Computed values

At the r²SCAN+rVV10 level, triclinic Na4Ge2Te5(001) surface (#2) shows an E_surf of 0.33 J/m². At the r²SCAN+rVV10 level, rhombohedral terbium monobromide (#166) (remark: 4f levels left out) shows a computed smallest valence-to-conduction band separation at the same k-point of 0.97 eV. According to r2SCAN, orthorhombic GaZn2AgO4(230) surface (#31) has an E_surf of 0.88 J/m². According to r²SCAN+rVV10, triclinic WYSrBaO6 (#2) has an average volume per atom of 14.3 Å3/atom.